First-principles data

Task: estimate the LAK on r2SCAN geometries result for an O atom (neighbours Ga at 1.82 Å (which has 3 O), Zn at 1.86 Å (3 O), In at 2.26 Å (5 O); 2.61 Å from the defect) at an O vacancy (charge +1; the missing O was bonded to 2 Ga and 2 Zn; nearest metals Ga at 1.7 Å, Ga at 1.9 Å, Zn at 2.5 Å, Zn at 3.3 Å and Zn at 3.7 Å) in InGaZnO4 (amorphous, low density, 5.24 g/cm³) (remark: a learned potential made the glass; this form is never the stable one in HSE06).
Answer: integrated s spin density within the atom's PAW sphere 0.004 electrons and p-orbital spin population in the atom's PAW sphere 0.061 electrons